[r2SCAN+rVV10] Re on W's site beside O on Se's site in free-standing monolayer 2H-WSe2 (remark: not checked against measurements): complex binding energy for neutral defects (isolated defects minus complex) = -0.14 eV